DFT results

| Formula | Space group | Method | Result | measured |
|---|---|---|---|---|
| KGaSi3O8 feldspar | P-1 | r2SCAN shifted to the HSE06 gap | n∞ 1.53; electronic dielectric constant 2.33; optical constant n at 589 nm 1.54; birefringence in the long-wavelength limit 0.007; birefringence at 589 nm 0.008; Abbe number 77 | KGaSi3O8 (phase not stated): refractive index 1.539 (at 589 nm, greatest principal value) |
| NaFe3(SO4)2(OH)6 | C2 | HSE06 | max abs(m) in Fe atomic spheres 4.08 Bohr magnetons | - |